Simulation summary

alpha-GaN, Be<sub>Ga</sub>-As<sub>N</sub>, charge +1, Cs symmetry, local vibrational mode: the 2nd highest of 7; r2SCAN (remark: the structure may be metastable in r2SCAN; the structure changed as it relaxed; may lie within the host's longitudinal optical band); share of the mode's kinetic energy (on the defect's Be) 0.44; share of the mode's kinetic energy (on an N 1.71 Å from the defect's Be) 0.16; share of the mode's kinetic energy (on an N 1.70 Å from the defect's Be, the higher in share of 2 such) 0.09; share of the mode's kinetic energy (on an N 1.70 Å from the defect's Be, the lower in share of 2 such) 0.06; angle of the motion from the c axis (for the defect's Be) 56 degrees
zinc-blende InP, P<sub>In</sub>-Mg<sub>In</sub>, charge +1, Cs symmetry, local vibrational mode: the 2nd highest of 12 found about its light atoms; r2SCAN (remark: further local modes may be missing); share of the mode's kinetic energy (on the defect's P) 0.58; share of the mode's kinetic energy (on a P 2.27 Å from the defect's P, the highest in share of 3 such) 0.14; share of the mode's kinetic energy (on a P 2.27 Å from the defect's P, the 2nd highest in share of 3 such) 0.07; share of the mode's kinetic energy (on a P 2.27 Å from the defect's P, the 3rd highest in share of 3 such) 0.07; share of the mode's kinetic energy (on a P 2.23 Å from the defect's P) 0.04; share of the mode's kinetic energy (on the defect's Mg) 0.03
α-SnO in #129, N<sub>O</sub>-In<sub>Sn</sub>, charge 0, Cs symmetry, local vibrational mode: the highest of 2; r2SCAN; share of the mode's kinetic energy (on the defect's N) 0.76; share of the mode's kinetic energy (on a nearby O, the highest in share of 3 such) 0.07; share of the mode's kinetic energy (on a nearby O, the 2nd highest in share of 3 such) 0.06; share of the mode's kinetic energy (on a nearby O, the 3rd highest in share of 3 such) 0.03; angle of the motion from the c axis (for the defect's N) 87 degrees
α-Al<sub>2</sub>O<sub>3</sub>, La<sub>Al</sub>-C<sub>Al</sub>, charge 0, C1 symmetry, local vibrational mode: the highest of 3; r2SCAN; share of the mode's kinetic energy (on the defect's C) 0.69; share of the mode's kinetic energy (on an O 1.33 Å from the defect's C) 0.21; share of the mode's kinetic energy (on an O 1.34 Å from the defect's C) 0.07; angle of the motion from the c axis (for the defect's C) 80 degrees
4H-SiC, complex of vanadium replacing Si and a C antisite on the Si site, 4H polytype, charge +1, Cs symmetry, local vibrational mode: the 4th highest of 6 found about its light atoms, mostly of atoms other than the defect's C, in a phonon gap; r2SCAN (remark: the defect has a further local mode, which wasn't calculated); share of the mode's kinetic energy (on a nearby C, the lower in share of 2 such) 0.03
HfZrO4 in Pc, Si on Hf's site next to Si on Hf's site, polar orthorhombic phase, Hf and Zr in alternate (001) planes, charge 0, C1 symmetry, local vibrational mode: the 2nd highest of 3 found about its light atoms, mainly a stretch of O-Si; r2SCAN (remark: may lie within the host's longitudinal optical band); share of the mode's kinetic energy (on an O 1.71 Å from the defect's Si, the lower in share of 2 such) 0.02
hexagonal La2O3 in P-3m1, Y on La's site next to interstitial O, charge -2, at a 4-fold site of O, C1 symmetry, local vibrational mode: the only one, mostly of atoms other than the defect's O; r2SCAN (remark: the structure may be metastable in r2SCAN); share of the mode's kinetic energy (on an O 2.72 Å from the defect's O) 0.47; share of the mode's kinetic energy (on a nearby O, the higher in share of 2 such) 0.16; share of the mode's kinetic energy (on a nearby O, the lower in share of 2 such) 0.05; share of the mode's kinetic energy (on the defect's O) 0.04
zinc-blende AlAs in #216, H<sub>i</sub>-C<sub>As</sub>, charge 0, C3v symmetry, local vibrational mode: the 3rd highest of 9, a bend or wag of H across its bond to C, 2-fold degenerate; r2SCAN; share of the mode's kinetic energy (on the defect's H) 0.56; share of the mode's kinetic energy (on the defect's C) 0.21; share of the mode's kinetic energy (on an Al 2.02 Å from the defect's C, the highest in share of 3 such) 0.07; share of the mode's kinetic energy (on an Al 2.02 Å from the defect's C, the 2nd highest in share of 3 such) 0.07; share of the mode's kinetic energy (on an Al 2.02 Å from the defect's C, the 3rd highest in share of 3 such) 0.07
bixbyite In<sub>2</sub>O<sub>3</sub>, F<sub>O</sub>-C<sub>O</sub>, charge +1, C1 symmetry, local vibrational mode: the 2nd highest of 3; r2SCAN (remark: may lie within the host's longitudinal optical band); share of the mode's kinetic energy (on the defect's C) 0.32; share of the mode's kinetic energy (on an O 1.58 Å from the defect's C) 0.18; share of the mode's kinetic energy (on a nearby O, the highest in share of 3 such) 0.12; share of the mode's kinetic energy (on a nearby O, the 2nd highest in share of 3 such) 0.11; share of the mode's kinetic energy (on a nearby O, the 3rd highest in share of 3 such) 0.06; angle of the motion from a ⟨100⟩ direction (for the defect's C) 19 degrees